1. BaMnCoP2 in I-4m2, (100) surface, 7.6 Å film: r2SCAN meta-GGA (remark: doubtful) E$_{surf}$ 0.91 J/m2
2. Sc3Au2Cu in P4/mmm, (110) surface, 7.0 Å film: SevenNet-0 (machine-learned potential) E$_{surf}$ 0.88 J/m2
3. Cu$_{2}$Ir$_{3}$ in R-3m, #166, (10-11) face, 6.9 Å film: BEEF-vdW (remark: doubtful: it includes the strain energy of another functional's geometry) E$_{surf}$ 2.37 J/m2
4. LaRuSi2 in P21/m, (010) surface, 6.1 Å film: rev-vdW-DF2 (remark: doubtful: it includes the strain energy of another functional's geometry) E$_{surf}$ 1.61 J/m2
5. GaAu$_{2}$La$_{2}$ in P4/mbm, #127, (100) face, 15.7 Å film: DFT-LDA (remark: doubtful: it includes the strain energy of another functional's geometry) E$_{surf}$ 1.24 J/m2
6. InSn3Se4 in P4/mmm, (110) surface, 8.9 Å film: HSE03 (remark: doubtful: it includes the strain energy of another functional's geometry) E$_{surf}$ 0.21 J/m2
7. AuZr$_{8}$ in I4/mmm, #139, (100) face, 9.5 Å film: HISS (remark: doubtful: it includes the strain energy of another functional's geometry) E$_{surf}$ 1.90 J/m2
8. ordered Ga$_{0.5}$Al$_{0.5}$P$_{0.25}$Sb$_{0.75}$ in Cm, #8, (010) face, 6.3 Å film: PET-MAD-S 1.6 (machine-learned potential) E$_{surf}$ 0.65 J/m2